Calculated properties

At the DFT (r2SCAN) level, MgCdCu4P4 in C2/m shows a mean distance from the Cu site to its 7 nearest neighbours of 2.449 Å.